Cs2BaSnBr5Cl (Amm2) was studied in PBEsol, where its cell volume per atom equals 43 Å³ per atom.